## VBiC2, isolated sheet
LDA results
remark: doubtful
electron affinity: 5.41 eV